Computed values

Within optB88-vdW//rev-vdW-DF2, HCO adsorbed on Mo(110) already carrying 8.9 Cl adatoms per square nanometre (in-plane cell area 1.12 nm²) (remark: the same calculation in rev-vdW-DF2 missed its lab check on clean surfaces) is found to have a formation energy (against CH4(g), H2O(g) and H2(g)) of 1.75 eV and a change in adsorption energy from the clean surface (positive if weaker) of 1.60 eV.

the third transition state in the aqueous cleavage of the Si-O bond of Si(OH)F2-OSiH3 (a cluster model of SiO2) by F⁻ with NH4⁺ (3 further explicit waters, etchant at 1 mol/L, its parts already together, associative path; at this point: 3 H transfers) was studied in ωB97M-V/SMD//B3LYP-D4, where its Si-O Wiberg bond order (bond to the leaving group) equals 0.47, its intrinsic atomic orbital charge on the central Si equals 1.91 e and its intrinsic atomic orbital charge on the leaving O equals -0.99 e.

A Ga atom (bonded to 4 O at 1.81 to 1.95 Å) in amorphous ternary oxide containing indium and gallium in a mole ratio of 1 to 2 (quenched sample no. 2, free of defects) was studied in r²SCAN (remark: such values missed their lab check; a learned potential made the glass), where its quadrupole coupling C_Q of ⁷¹Ga equals 21.3 MHz and its field-gradient asymmetry η equals 0.88.

Within r²SCAN, zinc at the coincidence-lattice interface of copper (111) with the nitrogen-terminated (0001) face of WC-type TaN (on the most loosely packed Cu site, 0.66 nm²/solute, 4:3 matched surface cells, rotated 30°, TaN strained by -0.6%/-0.6%) (remark: not checked against measurements; an idealized interface, with no sites tried inside the TaN) is found to have a segregation energy from a substitutional site in bulk Cu (negative if bound) of 0.01 eV.

InAuCa (Pnma, orthorhombic) (r2SCAN-relaxed structure, b < a < c) was studied in r2SCAN + Boltzmann transport with a constant mean free path (remark: this method missed its lab check), where its apparent carrier density from the size of the mean Hall coefficient at 295 K equals 2.28 ×10²² cm⁻³ and its Hall mobility at 295 K per nm of mean free path equals 1.28 cm²/(V s).

V_O near the a-SiO2/a-InGaZnO4 interface (within non-crystalline SiO2, 1.6 Å from interface no. 1) was studied in r²SCAN (remark: one site in one model; a metastable level in HSE06; a nearby site is lower; a lower state of another sort isn't counted; the same calculation in HSE06 missed its lab check), where its transition level above valence band of amorphous InGaZnO4 (+1/0) equals 0.54 eV.

Within RPBE + dilute-defect thermodynamics, VAl3 (I4/mmm, tetragonal) (TiAl3-type (D0_22), 0.2 at.% V-rich) (remark: the same calculation in r2SCAN missed its lab check on diffusion in compounds; a lower path may exist; uses lower magnetic states in which it wasn't relaxed) is found to have an effective activation energy at 300 °C of diffusion by the divacancy, formation plus migration (along c) of 5.79 eV.

oxygen-deficient Al-doped rutile TiO2 (2 Ti-site Al and 1 O vacancy in 8 f.u.) ((100) epilayer, +2% biaxial strain, most stable atomic arrangement identified, sp. gr. P1, crystallographic axes of ideal rutile) was studied in r2SCAN+rVV10 (remark: this method missed its lab check; r2SCAN+rVV10 missed a lab check of how strain shifts anatase's soft mode; undoped rutile TiO2 comes out much too soft), where its soft-mode frequency along a equals 272 cm-1, its soft-mode frequency along b equals 272 cm-1, its soft-mode frequency along c equals 125 cm-1, its soft-mode share of the ionic permittivity along a equals 0.19, its soft-mode share of the ionic permittivity along b equals 0.28 and its soft-mode share of the ionic permittivity along c equals 0.66.

The point defect Hg_In in c-In2O3 (ground-state structure at each charge state q) was studied in HSE (remark: not checked against measurements), where its lowest principal value of the elastic dipole (positive if it expands the crystal) (charge -1, Fermi level at the valence band top) equals 6.4 eV, its middle principal value of the elastic dipole (positive if it expands the crystal) (charge -1, Fermi level at the valence band top) equals 7.9 eV and its highest principal value of the elastic dipole (positive if it expands the crystal) (charge -1, Fermi level at the valence band top) equals 8.0 eV.

Within HSE, the point defect W_Hf in baddeleyite-type HfO2 (charge -2, spin 1, about C1 symmetry, nucleus: W with 6 O at 2.03 to 2.36 Å, part of the defect and with the most spin) (remark: this charge is never the stable one) is found to have a net spin on the atom (in its Voronoi cell) of 1.564 electrons, a net s spin on the atom (in its PAW sphere) of 0.086 electrons, a net p spin on the atom (in its PAW sphere) of 0.003 electrons, a net d spin on the atom (in its PAW sphere) of 1.439 electrons and a net f spin on the atom (in its PAW sphere) of 0.001 electrons.

The reaction Si-O + HF → Si-F + H-O of one molecule with one Si-O bond in borophosphosilicate glass with a 3:2:14 molar ratio of boron to phosphorus to silicon (model composition Si28B6P4O75) (one bond selected for low E_TS, r = 1.6 Å, CN(attacked Si) = 4 O, CN(leaving O) = 2 Si, θ(Si–O–Si) = 138°) was studied in transition-state theory on r2SCAN+rVV10 (remark: not checked against measurements; the glass is a bond-switching model; the highest of 2 saddles; no tunnelling or back reaction), where its log10 of the prefactor in s⁻¹ (including the zero-point term, 25 °C) equals 14.4, its log10 of the rate constant in s⁻¹ (once the molecule is beside the bond, 400 °C) equals 6.9, its log10 of the rate per bond in s⁻¹ (in equilibrium with the gas at 1 bar, 400 °C) equals 2.0, its log10 of the prefactor in s⁻¹ (including the zero-point term, 400 °C) equals 13.5, its log10 of the rate constant in s⁻¹ (once the molecule is beside the bond, 900 °C) equals 9.4 and its log10 of the rate per bond in s⁻¹ (in equilibrium with the gas at 1 bar, 900 °C) equals 3.5.

Within r2SCAN+rVV10//rev-vdW-DF2, CH2C(CH)C(CH2)O adsorbed on the Ru (10-11) facet (remark: the same calculation in rev-vdW-DF2 missed its lab check) is found to have a formation energy (against CH4(g), H2O(g) and H2(g)) of 4.05 eV.